When Al(C2H5)Br2* → Al(C2H5)Br* + Br* on the Al-terminated Al3Ti(110) surface is calculated with rev-vdW-DF2, the Al-Br distance in the transition state (breaking bond) is 3.24 Å, the magnitude of the transition state's imaginary frequency (rigid slab) is 35 cm-1, the net Bader charge on the adsorbate in the transition state is -1.21 e and the zero-point correction to the forward barrier is -0.01 eV. When the reaction Al(CH3)2BrCl* → Al(CH3)2Cl* + Br* on Al-terminated γ-TiAl(110) is calculated with rev-vdW-DF2, the Al-Br distance in the transition state (breaking bond) is 2.76 Å, the magnitude of the transition state's imaginary frequency (rigid slab) is 65 cm-1, the net Bader charge on the adsorbate in the transition state is -0.99 e and the zero-point correction to the forward barrier is -0.01 eV. When AlBr* dissociation to Al* and Br* on the Mo(321) surface is calculated with rev-vdW-DF2, the Al-Br distance in the transition state (breaking bond) is 3.20 Å, the magnitude of the transition state's imaginary frequency (rigid slab) is 28 cm-1, the net Bader charge on the adsorbate in the transition state is 0.02 e and the zero-point correction to the forward barrier is 0.00 eV. When AlBrI* → AlI* + Br* on the Al-terminated Al3Ta(110) surface is calculated with rev-vdW-DF2, the Al-Br distance in the transition state (breaking bond) is 3.35 Å, the magnitude of the transition state's imaginary frequency (rigid slab) is 46 cm-1 and the zero-point correction to the forward barrier is -0.01 eV. When the dissociation AlBr* → Al* + Br* on Al/Sc-terminated Al3Sc(111) is calculated with rev-vdW-DF2, the Al-Br distance in the transition state (breaking bond) is 3.08 Å, the magnitude of the transition state's imaginary frequency (rigid slab) is 40 cm-1, the net Bader charge on the adsorbate in the transition state is -0.45 e and the zero-point correction to the forward barrier is -0.02 eV. When the surface reaction AlH3Br_ads → AlH3_ads + Br_ads on single-crystal W(110) is calculated with rev-vdW-DF2, the Al-Br distance in the transition state (breaking bond) is 3.10 Å, the magnitude of the transition state's imaginary frequency (rigid slab) is 70 cm-1, the net Bader charge on the adsorbate in the transition state is -0.54 e and the zero-point correction to the forward barrier is -0.03 eV.